First-principles data

DFT-LDA predicts that GaAlAsSb in R3m, rhombohedral has a lowest optical phonon at the zone centre (negative if imaginary) of 53.54 cm⁻¹.
r2SCAN meta-GGA gives Ti2GeSi3 in C2 a density of states within about 0.2 eV of the Fermi level of 0.334 states/eV per atom.
DFT (PBEsol) gives aluminum orthovanadate in P-421m, tetragonal (at 8 GPa) a volume of 9 Å³ per atom.
DFT (PBEsol) predicts that MoCo8Ni in P3m1, trigonal has a density of 9.512 g/cm³, a mean distance to the nearest neighbour of 2.433 Å, a lattice constant a of 2.512 Å, a lattice constant c of 20.00 Å and a mean distance from the Mo site to its 12 nearest neighbours of 2.571 Å.
PW91 predicts that Co4HfZrSi4 in Cmmm, orthorhombic (under +3.6% shear between [010] and [100]) has a density of states within about 0.2 eV of the Fermi level of 0.498 states/eV per atom.
PBE0@PBE gives Cd3MgZn2O6 in P31m, trigonal (uniaxial strain ε = -1% along [11-20]) a computed smallest direct gap of 2.460 eV.
r2SCAN meta-GGA gives TaCrN2 in P4/mmm, tetragonal (ε_biax = +4.5% in the (001) plane) a density of states within about 0.2 eV of the Fermi level of 0.346 states/eV per atom, a mean Fermi velocity of 7.158 10⁵ m/s, a spin polarisation near the Fermi level of 15.74 % and a largest spin moment on one atom of 2.858 μB.
DFT-LDA predicts that Th3Pb2 in P4/mbm has a density of states within about 0.2 eV of the Fermi level of 1.012 states/eV per atom.